First-principles data

1. TiN(111) having a complete layer of O at the next N positions with H on one O in three, as against amorphous SiO2 with 4.1 OH/nm², initial uptake of tricarbonyl(trimethylenemethane)ruthenium after the inhibitor butylphosphonic acid (100 Pa; a full layer wherever it stays), gas-phase precursor at a pressure of 10 Pa: transition-state theory on rev-vdW-DF2//r2SCAN+rVV10 (no better than guessing on published processes) (remark: this method missed its lab check on sticking probabilities; first steps on ideal surfaces, not a film's selectivity; one patch of a glass that a learned potential made; the reference surface relaxed to a lower form; the slab has a lower form; this approach missed its lab check on selectivity; uptake on SiO2 may be too high; uptake on oxidised TiN is rough) log10 of the uptake rate on oxidised TiN over that on SiO2 (150 °C) 6.2, log10 of the uptake rate on oxidised TiN over that on SiO2 (250 °C) 4.9